With r²SCAN, we obtain for IrSr$_{2}$N$_{2}$ in #139 a net magnetic moment μ of 0.00 μB per atom.
Calculations on Mo2TeSeS2 in P3m1 with r2SCAN+rVV10 yield a CIELAB lightness L* of 71, a colour parameter a* of 0.00, a CIE 1976 b* coordinate of -4 and a chroma in the CIE L*a*b* colour space of 4.
Calculations on Au$_{3}$Ag$_{2}$Ca$_{2}$ in #12 with r²SCAN yield a density of states at the Fermi energy of 0.29 per eV per atom.
With r2SCAN+rVV10, we obtain for TiPd$_{2}$Te$_{3}$ in #11 an ω$_{p}$ of 2.56 eV, an rms electron group velocity at E$_{F}$ of 2.93 ×10⁵ m/s, a resistivity–mean free path product (ρλ) of 24.8 ×10⁻¹⁶ Ω m², a lowest free-carrier plasma energy of 1.60 eV, a largest principal plasma frequency of 3.57 eV and a ρ$_{0λ}$ along the best axis of 13.4 ×10⁻¹⁶ Ω m².
With r²SCAN, we obtain for Ga$_{3}$PdMg$_{6}$ in #11 a partial DOS of Pd 4d states at E$_{F}$ per eV and Pd atom of 0.10, a partial DOS of Ga 4s states at E$_{F}$ per eV and Ga atom of 0.095 and a partial DOS of Ga 4p states at E$_{F}$ per eV and Ga atom of 0.41.
With r2SCAN+rVV10, we obtain for Ba7BiSe5 in Cmcm an elastic stiffness constant C$_{44}$ of 14.8 GPa, an elastic stiffness constant C$_{55}$ of 19.3 GPa and an elastic stiffness constant C$_{66}$ of 28.7 GPa.
With HSE, we obtain for RuPuBa$_{2}$O$_{6}$ in #225 a theoretical electronic band gap of 0.95 eV.
Calculations on TcCs$_{3}$H$_{8}$ in #121 with r²SCAN yield a volume of 17.0 Å³/atom.
With r²SCAN, we obtain for Ga$_{2}$Pt$_{3}$Ge in #11 an average QTAIM charge of Pt of -0.75 e, an average QTAIM charge of Ga of 0.78 e and an average QTAIM charge of Ge of 0.69 e.
With r²SCAN, we obtain for EuI$_{3}$O$_{9}$ in #14 a m$_{e}$* along b of 25 m₀.
Calculations on Zn$_{2}$Ir$_{3}$Ti in #65 with r²SCAN yield a minimum Ti–Ir interatomic distance of 2.59 angstrom and a minimum Ir–Zn interatomic distance of 2.60 angstrom.
With r²SCAN, we obtain for Mo$_{5}$W$_{2}$ in #166 an elastic stiffness constant C$_{11}$ of 463 GPa, an elastic stiffness constant C$_{12}$ of 187 GPa, an elastic stiffness constant C$_{13}$ of 207 GPa, an elastic stiffness constant C$_{33}$ of 446 GPa, an elastic stiffness constant C$_{44}$ of 152 GPa and an elastic stiffness constant C$_{14}$ of -25.1 GPa.
Calculations on TbTl$_{2}$KCl$_{6}$ in #14 with r2SCAN+rVV10 yield an E$_{form}$ of -2.05 eV per atom.
With r²SCAN, we obtain for LiGeNbO$_{5}$ in #62 a number of electrons in occupied 4s states per Ge atom of 0.5, an occupied Ge 4s band center relative to the valence band maximum of -7.01 eV, a number of electrons in occupied 4p states per Ge atom of 0.9, an occupied Ge 4p band center relative to the valence band maximum of -3.92 eV, a number of electrons in occupied 4d states per Nb atom of 2.5 and an occupied Nb 4d band center relative to the valence band maximum of -3.44 eV.
Calculations on IrRhMg$_{2}$ in #225 with r²SCAN yield an average Bader volume per Mg atom of 4.9 Å^3, an average Bader volume per Rh atom of 22.3 Å^3 and an average Bader volume per Ir atom of 26.9 Å^3.
With r²SCAN, we obtain for Pd$_{4}$YGe$_{2}$ in #136 a shear modulus μ of 40.0 GPa, an E-modulus of 110 GPa, a Poisson's ratio (μ) of 0.37, a density of 9.19 g/cm^3, a hydrostatic bulk modulus of 144 GPa and an A$_{U}$ of 1.0.
Calculations on InLaOSe$_{2}$ in #39 with r2SCAN shifted to the HSE06 gap yield a refractive index n (λ → ∞) of 2.65, an electronic part of the relative permittivity (ε$_{el}$) of 7.04, a refractive index n (λ = 589 nm) of 2.98, a Δn (long-wavelength limit) of 0.163, a Δn at 589 nm of 0.156 and a direct optical absorption onset E$_{onset}$ at 1 μm⁻¹ of 2.10 eV.
Calculations on Co$_{2}$Fr$_{6}$O$_{5}$ in #8 with HSE yield a theoretical E$_{g}$^dir of 2.08 eV and a theoretical SOC-corrected band gap of 2.10 eV.
With r²SCAN, we obtain for Cu$_{2}$BaSi in #59 an EFG tensor eigenvalue V$_{zz}$ for Ba of -12.2 ×10²¹ V/m², a η of the EFG at Ba of 0.01, a magnitude of e²qQ/h at the Ba site of 69.6 MHz, a highest nuclear quadrupole resonance frequency of barium of 34.8 MHz, an EFG tensor eigenvalue V$_{zz}$ for Cu of 8.00 ×10²¹ V/m² and a η of the EFG at Cu of 0.09.
With r²SCAN, we obtain for BeTh$_{2}$SiC in #11 an ε$_{1}$ at 633 nm of 1.9 and an imaginary permittivity ε″ at 633 nm of 17.
With r²SCAN, we obtain for Co$_{3}$TiSc$_{2}$ in #65 a shear modulus μ of 75.3 GPa, an E-modulus of 186 GPa, a Poisson's ratio (μ) of 0.24, a density of 5.92 g/cm^3, a hydrostatic bulk modulus of 119 GPa and an A$_{U}$ of 0.02.
With r²SCAN, we obtain for LiRuTeO6 in P42nm a density-of-states mass of conduction electrons of 1.7 m₀, an effective density of states in the conduction band at 300 K of 5.5e+19 cm⁻³, a CB1–CB2 separation within the CBM spin channel of 0.21 eV, a hole eff. mass of 5.1 m₀, a hole density-of-states effective mass of 9.2 m₀ and a valence band effective density of states N$_{v}$ at 300 K of 7e+20 cm⁻³.
Calculations on AuPt$_{3}$Sr$_{2}$As$_{4}$ in #115 with r²SCAN yield a R(450 nm) of 40 %, a R(550 nm) of 43 %, a R(633 nm) of 51 % and a R(650 nm) of 54 %.
With r²SCAN, we obtain for ZrSn in Pnma an EFG tensor eigenvalue V$_{zz}$ for Zr of -1.38 ×10²¹ V/m², a η of the EFG at Zr of 0.68, a magnitude of e²qQ/h at the Zr site of 5.86 MHz, a highest nuclear quadrupole resonance frequency of zirconium of 1.64 MHz, an EFG tensor eigenvalue V$_{zz}$ for Sn of 8.56 ×10²¹ V/m² and a η of the EFG at Sn of 0.85.